DFT results

compound, space group, method, mean atomic volume [Å^3/atom]
trigonal BaPb2Zr2TiO9, "P3m1, No. 156", MACE-MPA-0+D3(BJ) (machine-learned potential), 14.2